| Compound | Space group | Functional | Remark | Computed direct gap Eg^dir [eV] |
|---|---|---|---|---|
| C20H20N4O18Tb2 | P-1 | HSE06 | 4f levels left out | 4.10 |